First-principles data

| Crystal | Space group | Case | Method | Remark | Result |
|---|---|---|---|---|---|
| La₂MgO₆Sn | #148 | - | MACE-MPA-0 (machine-learned potential) | - | V/N 13.1 Å³ per atom |
| Fe5RhPt2 | I4/mmm | Pd substituting for Rh, 1 in 4 | DFT (PBEsol) | - | ΔE_sub 0.01 eV |
| rock-salt GaTe | Fm-3m | Au substituting for Ga, 1 in 16 | HSEsol | - | density of electronic states g(E) within roughly 0.4 eV on either side of the Fermi level 0.313 states/eV per atom |
| AgGa₄Ir₃La₂ | #115 | neutral Ir-site vacancy (V_Ir) (5-fold site), pure-element reservoirs, 30-atom supercell | r2SCAN+SOC | doubtful: it includes the strain energy of another functional's geometry | E_f 1.37 eV |